PBEsol predicts that Fe4SbAs (P4mm) has a magnetic moment per atom of 1.16 Bohr magnetons per atom. PET-OMAD-S (machine-learned potential) gives ordered W₀.₆Mo₀.₄ (C2/m, #12) ((010) plane strained biaxially by +2%, remaining dimensions unchanged) a strain energy per atom of 23.66 meV/atom and a mean in-plane normal stress in the tension-positive convention of 11.60 GPa.